Formula, Space group, Case, Functional, Remark, Result, experiment
RuNi2Cu, P-6m2, "(11-20) surface, 3.8 Å film", HSE06, doubtful: it includes the strain energy of another functional's geometry, surface energy per unit area 1.61 J/m^2, -
BaHfAu2Ga2, "P-6m2, No. 187", -, PET-OMAD-S (machine-learned potential), -, Hill-averaged shear modulus GH 36.66 GPa; Hill-averaged Young's modulus 94.81 GPa; c11 166.8 GPa; c12 72.73 GPa; c13 35.70 GPa; c33 101.3 GPa, -
SrAgIn2, R-3m, -, PBEsol, -, lowest zone-center optical phonon frequency (negative if imaginary) 47.67 1/cm, -
ordered In0.6Ga0.4P0.4As0.6, "Cm, No. 8", -, r2SCAN+D3(BJ)-ATM, -, volume 24.7 Å³/atom, -
Ba4Ru3O10, "Cmce, No. 64", "Fe_Ru center (site 1 of 2), 1 of 6 replaced", HSE06, -, mean density of states in a window of roughly ±0.4 eV centred on EF 0.065 states/eV per atom; spin polarization P close to the Fermi level -91.36 %; net spin magnetic moment per cell 10 Bohr magnetons; maximum spin magnetic moment on a single atom 1.548 Bohr magnetons, -
Al2SnTe, "I-42d, No. 122", -, MACE-MPA-0 (machine-learned potential), -, volume 30.7 Å³/atom, -
SrLaPt2As2, P-3m1, "(11-20) surface, 6.4 Å film", r2SCAN+SOC, -, E_vac − EF 3.88 eV, -
(100) BaRu2Ge2 surface, "Fddd, No. 70", t_film = 11.0 Å, AM05, -, mean density of states in a window of roughly ±0.2 eV centred on EF 0.699 states/eV per atom, -
(110) CaZnSn surface, "F-43m, No. 216", t_film = 4.7 Å, optB88-vdW, doubtful, mean density of states in a window of roughly ±0.2 eV centred on EF 0.432 states/eV per atom, -
PdNi2P, -, "slab model of the (010) surface, ~8 Å thick, indexed on the ordered crystal's axes, outermost Pd replaced by Li", PBEsol, -, mean density of states in a window of roughly ±0.2 eV centred on EF 0.484 states/eV per atom, -
ScAuAg, -, "slab model of the (110) surface, thickness t ≈ 7 Å", AM05, -, E_vac − EF 3.63 eV, -
(0001) Fe3As surface, "P6_3/mmc, No. 194", t_film = 6.3 Å, PBEsol, -, E_vac − EF 4.72 eV, -
(110) Sr8RhAu2 surface, "C2/m, No. 12", t_film = 7.6 Å, r2SCAN, -, mean nearest-neighbour (NN) spacing 2.948 Å; vertical distance between the film's topmost and bottommost nuclei 5.772 Å; minimum atomic pair distance r_min 2.882 Å, -
U2Co3Si, "P6_3/mmc, No. 194", -, PBEsol, -, a 5.037 Å; lattice constant c 7.436 Å; mass per unit volume 13.84 g/cc; mean nearest-neighbour (NN) spacing 2.461 Å; minimum atomic pair distance r_min 2.362 Å, "a = 5.139, c = 7.585 Å (MgZn2 type)"
(010) TaNb2Mo3 surface, "Cmmm, No. 65", t_film = 9.2 Å, r2SCAN, -, mean density of states in a window of roughly ±0.2 eV centred on EF 0.723 states/eV per atom, -
(100) ZrNi2Si2 surface, "I4/mmm, No. 139", t_film = 9.3 Å, vdW-DF-cx, -, calculated bandgap energy 0.00 eV, -